At the DFT (r2SCAN) level, Cs$_5$Te$_3$ in I4/m (remark: or more) shows an effective electron mass m$_n$* in the direction of largest mass of 50 m₀.